Sc2InAlN4 (scandium indium aluminum nitride) (space group Cmmm, no. 65), cadmium atom occupying a scandium lattice site, 1 in every 8 substituted by PET-OMat-S (machine-learned potential) -> substitution energy E_sub 6.14 eV
NiPS (010) surface (space group Pca2_1, no. 29), 11.0 Å slab by DFT-PBEsol -> surface energy per unit area 0.40 J/m^2
Pt3Se4Te2, isolated sheet by HISS (remark: doubtful) -> IP 5.56 eV
W-Pd compound WPd3 (space group I4/mmm, no. 139), (100) face, 5.8 Å slab by hybrid DFT (HSE06) (remark: doubtful: it includes the strain energy of another functional's geometry) -> surface energy per unit area 2.25 J/m^2
1T-niobium(IV) selenide (space group P-3m1, no. 164) by r2SCAN+rVV10 -> electronic DOS in a window of about ±0.4 eV centered on the Fermi energy 0.541 states/eV per atom
CaHCl2 (space group P-1), Te substituting for Cl (site 1 of 2), 1 in 20 by DFT (LDA) -> net spin magnetic moment per cell 1 μ_B, maximum site-projected spin moment 0.836 μ_B
Zn3Sn2O7 (zinc tin oxide) (space group Cmc2_1, no. 36), cadmium atom occupying a zinc lattice site (site 2 of 2), 1 in every 12 substituted by OFR2 (remark: doubtful: it includes the strain energy of another functional's geometry) -> substitution energy E_sub 0.79 eV
Sr3CaZn2 (space group P4/mmm) by DFT-PBEsol (remark: without LO-TO splitting) -> highest-frequency Γ mode without LO–TO splitting 131 cm^-1
Ti2Si2MoC5 (space group P3m1, no. 156) by SCAN -> electronic DOS in a window of about ±0.4 eV centered on the Fermi energy 0.309 states/eV per atom
titanium monoaluminide (space group Pmma, no. 51) by DFT-PBEsol -> electronic DOS in a window of about ±0.4 eV centered on the Fermi energy 0.983 states/eV per atom
Ni-Cu-Al compound Ni2CuAl5 (space group R3m, no. 160) by EAM (force field) (remark: doubtful: it relaxed to a cell whose proportions differ from the given one's by over 8%) -> polycrystalline shear modulus in the Voigt-Reuss-Hill approximation 32.43 GPa, E_VRH 86.03 GPa, elastic constant C11 132.9 GPa, elastic constant C12 63.17 GPa, elastic constant C13 55.53 GPa, elastic constant C33 128.9 GPa
ScCu6Si2 (scandium copper silicide) (space group P4/mmm, no. 123), neutral interstitial oxygen atom, periodic cell with 36 atoms by SG4 -> electronic DOS in a window of about ±0.4 eV centered on the Fermi energy 0.335 states/eV per atom
Sn4GeTe5 (100) surface (space group I4, no. 79), 4.9 Å slab by HSE12 (remark: doubtful: the k-mesh, or the interpolation on it, may be too coarse) -> calculated bandgap 1.10 eV
Pt4S3Se5 (space group Cm, no. 8) by HISS -> calculated minimum direct band gap 1.064 eV
Mg-Zr-Sn compound MgZr6Sn (space group P-6m2, no. 187) by DFT (LDA) -> electronic DOS in a window of about ±0.4 eV centered on the Fermi energy 0.954 states/eV per atom
AgZn2GaSe4 (silver zinc gallium selenide) (space group I-42m, no. 121), phosphorus atom occupying a selenium lattice site, 1 in every 16 substituted by r2SCAN+D4 (remark: doubtful: it includes the strain energy of another functional's geometry) -> substitution energy E_sub 1.70 eV
Be-Co-Al compound Be4CoAl (space group F-43m, no. 216), neutral missing cobalt atom, periodic cell with 48 atoms by DFT (r2SCAN) -> calculated highest occupied to lowest unoccupied eigenvalue gap 0.000 eV
Sn3Ge2Si3 (space group P3m1, no. 156), neutral native germanium interstitial, 32-atom cell, chemical potentials of the pure elements by PET-OMat-S (machine-learned potential) -> defect formation enthalpy ΔHf 2.38 eV
Y-Zr-Ga compound YZr2Ga (space group Cmcm, no. 63), (001) face, 8.3 Å slab by HISS -> workfunction 3.37 eV
MnRu2RhGa2 (space group C2/m) by hybrid DFT (HSE06) (remark: not the ground state) -> calculated bandgap 0.00 eV
Ag-Ga-Sn compound AgGa6Sn (space group P4/mmm, no. 123), gold atom occupying a silver lattice site, 1 in every 4 substituted by hybrid DFT (HSE06) -> electronic DOS in a window of about ±0.4 eV centered on the Fermi energy 0.322 states/eV per atom
pyrite-type ruthenium oxide, selenium atom occupying a ruthenium lattice site, dopant: Se, 6.25% by hybrid DFT (HSE06) -> electronic DOS in a window of about ±0.4 eV centered on the Fermi energy 0.270 states/eV per atom
In2Te5 (space group C2/m), sheet, 3 layers by r2SCAN+D3(BJ) -> cleavage energy 0.33 J/m^2
YLuS3 (yttrium lutetium sulfide) (space group Cmcm, no. 63) by r2SCAN+rVV10 -> effective mass of electrons 0.56 m₀
Sc4CoNi3 (space group P4/mmm), (110) surface, 8.8 Å film by DFT-PBEsol -> avg. NN distance rNN 2.559 Å, extent of the slab's atomic coordinates along the surface normal 6.712 Å, minimum interatomic distance 2.462 Å
CuSiAsS (11-20) surface (space group R3m, no. 160), 7.5 Å slab by hybrid DFT (HSE06) (remark: doubtful: it includes the strain energy of another functional's geometry) -> surface energy per unit area 0.59 J/m^2
In2PAs (space group Cm), (010) surface, 8.5 Å film by DFT (r2SCAN) -> EA 3.91 eV
Ga3AlSb4 (gallium aluminum antimonide) (space group I222, no. 23), magnesium atom occupying a gallium lattice site (site 2 of 2), 1 in every 9 substituted by DFT (r2SCAN) -> electronic DOS in a window of about ±0.4 eV centered on the Fermi energy 0.359 states/eV per atom
zinc metasilicate ilmenite, cobalt atom occupying a silicon lattice site, 1 in every 14 substituted by DFT (r2SCAN) (remark: doubtful: the run may have ended in a false, metastable or unconverged electronic or spin state) -> unit cell dimension a 4.770 Å, cell length c 13.75 Å, average distance from the dopant site to its 6 nearest neighbors 1.936 Å, atomic volume change ΔΩ/Ω0 0.779 %
ScTeI (space group Pmmn) by rVV10 -> calculated bandgap 0.65 eV
Rh-Co-Al compound Rh2CoAl4 (space group P4/mmm, no. 123), silver atom occupying a rhodium lattice site (site 1 of 2), 1 in every 8 substituted by DFT (r2SCAN) -> electronic DOS in a window of about ±0.4 eV centered on the Fermi energy 0.476 states/eV per atom
Ag2TcBr6 (space group R-3), sheet, 1 layer by MS-B86bl -> workfunction 5.69 eV